## trigonal Na$_9$TaV$_2$Te$_{12}$ (P3m1, No. 156)
HSE06 results
remark: doubtful: the cell and its end members may not have kept one structure
mixing energy relative to Na$_3$VTe$_4$ and Na$_3$TaTe$_4$ in the I-43m structure: 0.752 meV atom⁻¹